Calculated properties

a collision-limit estimate on CCSD(T)//PBE0-D3(BJ) gives the gas-phase reaction GaBr3(NMe3) → GaBr3 + NMe3 (remark: not checked against measurements) a log10 of an upper bound on the high-pressure rate constant in s⁻¹ (200 °C) of 1.2, a log10 of an upper bound on the high-pressure rate constant in s⁻¹ (300 °C) of 4.3 and a log10 of an upper bound on the high-pressure rate constant in s⁻¹ (400 °C) of 6.4. a collision-limit estimate on r2SCAN-D4//PBE0-D3(BJ) predicts that the gas-phase reaction MoCl4(NMe2) → MoCl3(NMe2) + Cl (remark: not checked against measurements) has a log10 of an upper bound on the high-pressure rate constant in s⁻¹ (200 °C) of -11.1, a log10 of an upper bound on the high-pressure rate constant in s⁻¹ (300 °C) of -6.2 and a log10 of an upper bound on the high-pressure rate constant in s⁻¹ (400 °C) of -2.8. a collision-limit estimate on ωB97M(2)//PBE0-D3(BJ) predicts that the gas-phase reaction AlCl2(OMe) → AlCl(OMe) + Cl (remark: not checked against measurements) has a log10 of an upper bound on the high-pressure rate constant in s⁻¹ (200 °C) of -36.6, a log10 of an upper bound on the high-pressure rate constant in s⁻¹ (300 °C) of -27.3 and a log10 of an upper bound on the high-pressure rate constant in s⁻¹ (400 °C) of -20.7. a collision-limit estimate on r2SCAN-D4//PBE0-D3(BJ) gives the gas-phase reaction InPh3 → InPh2 + Ph (remark: not checked against measurements) a log10 of an upper bound on the high-pressure rate constant in s⁻¹ (200 °C) of -10.5, a log10 of an upper bound on the high-pressure rate constant in s⁻¹ (300 °C) of -5.1 and a log10 of an upper bound on the high-pressure rate constant in s⁻¹ (400 °C) of -1.3. a collision-limit estimate on r2SCAN-D4//PBE0-D3(BJ) gives the gas-phase reaction [ZnCl2]2 → 2 ZnCl2 (remark: not checked against measurements) a log10 of an upper bound on the high-pressure rate constant in s⁻¹ (200 °C) of 6.5, a log10 of an upper bound on the high-pressure rate constant in s⁻¹ (300 °C) of 8.3 and a log10 of an upper bound on the high-pressure rate constant in s⁻¹ (400 °C) of 9.5. a collision-limit estimate on ωB97M-V//PBE0-D3(BJ) gives the gas-phase reaction GaCl2(NMe2) → GaCl(NMe2) + Cl (remark: not checked against measurements) a log10 of an upper bound on the high-pressure rate constant in s⁻¹ (200 °C) of -29.5, a log10 of an upper bound on the high-pressure rate constant in s⁻¹ (300 °C) of -21.4 and a log10 of an upper bound on the high-pressure rate constant in s⁻¹ (400 °C) of -15.6. a collision-limit estimate on CCSD(T)//PBE0-D3(BJ) predicts that the gas-phase reaction [ZnMe(OtBu)]2 → 2 ZnMe(OtBu) (remark: not checked against measurements) has a log10 of an upper bound on the high-pressure rate constant in s⁻¹ (200 °C) of 0.2, a log10 of an upper bound on the high-pressure rate constant in s⁻¹ (300 °C) of 3.6 and a log10 of an upper bound on the high-pressure rate constant in s⁻¹ (400 °C) of 6.0. a collision-limit estimate on PBE0-D3(BJ) predicts that the gas-phase reaction InMe2(vinyl) → InMe2 + vinyl (remark: not checked against measurements) has a log10 of an upper bound on the high-pressure rate constant in s⁻¹ (200 °C) of -13.0, a log10 of an upper bound on the high-pressure rate constant in s⁻¹ (300 °C) of -7.4 and a log10 of an upper bound on the high-pressure rate constant in s⁻¹ (400 °C) of -3.5. a collision-limit estimate on ωB97M(2)//PBE0-D3(BJ) predicts that the gas-phase reaction ZnCl(NEtMe) → ZnCl + NEtMe (remark: not checked against measurements) has a log10 of an upper bound on the high-pressure rate constant in s⁻¹ (200 °C) of -13.7, a log10 of an upper bound on the high-pressure rate constant in s⁻¹ (300 °C) of -8.1 and a log10 of an upper bound on the high-pressure rate constant in s⁻¹ (400 °C) of -4.1. a collision-limit estimate on ωB97M(2)//PBE0-D3(BJ) predicts that the gas-phase reaction ZrCl3(SH) → ZrCl3 + SH (remark: not checked against measurements) has a log10 of an upper bound on the high-pressure rate constant in s⁻¹ (200 °C) of -22.7, a log10 of an upper bound on the high-pressure rate constant in s⁻¹ (300 °C) of -15.8 and a log10 of an upper bound on the high-pressure rate constant in s⁻¹ (400 °C) of -10.9. a collision-limit estimate on ωB97M-V//PBE0-D3(BJ) predicts that the gas-phase reaction Mg(OAc)2 → Mg(OAc) + OAc (remark: not checked against measurements) has a log10 of an upper bound on the high-pressure rate constant in s⁻¹ (200 °C) of -40.3, a log10 of an upper bound on the high-pressure rate constant in s⁻¹ (300 °C) of -29.6 and a log10 of an upper bound on the high-pressure rate constant in s⁻¹ (400 °C) of -22.2. a collision-limit estimate on ωB97M(2)//PBE0-D3(BJ) gives the gas-phase reaction InMe2(NiPr2) → InMe2 + NiPr2 (remark: not checked against measurements) a log10 of an upper bound on the high-pressure rate constant in s⁻¹ (200 °C) of -9.5, a log10 of an upper bound on the high-pressure rate constant in s⁻¹ (300 °C) of -4.4 and a log10 of an upper bound on the high-pressure rate constant in s⁻¹ (400 °C) of -0.7. a collision-limit estimate on PBE0-D3(BJ) predicts that the gas-phase reaction W(iPr)Cl5 → WCl5 + iPr (remark: not checked against measurements; spin-orbit coupling is treated only roughly) has a log10 of an upper bound on the high-pressure rate constant in s⁻¹ (200 °C) of 11.9. a collision-limit estimate on r2SCAN-D4//PBE0-D3(BJ) gives the gas-phase reaction VPhCl3 → VCl3 + Ph (remark: not checked against measurements) a log10 of an upper bound on the high-pressure rate constant in s⁻¹ (200 °C) of -6.4, a log10 of an upper bound on the high-pressure rate constant in s⁻¹ (300 °C) of -2.0 and a log10 of an upper bound on the high-pressure rate constant in s⁻¹ (400 °C) of 1.1. a collision-limit estimate on PBE0-D3(BJ) gives the gas-phase reaction WCl5(NEtMe) → WCl5 + NEtMe (remark: not checked against measurements; spin-orbit coupling is treated only roughly) a log10 of an upper bound on the high-pressure rate constant in s⁻¹ (200 °C) of -1.8, a log10 of an upper bound on the high-pressure rate constant in s⁻¹ (300 °C) of 1.9 and a log10 of an upper bound on the high-pressure rate constant in s⁻¹ (400 °C) of 4.5. a collision-limit estimate on CCSD(T)//PBE0-D3(BJ) predicts that the gas-phase reaction BCl2(OPh) → BCl2 + OPh (remark: not checked against measurements) has a log10 of an upper bound on the high-pressure rate constant in s⁻¹ (200 °C) of -33.8, a log10 of an upper bound on the high-pressure rate constant in s⁻¹ (300 °C) of -24.5 and a log10 of an upper bound on the high-pressure rate constant in s⁻¹ (400 °C) of -17.9.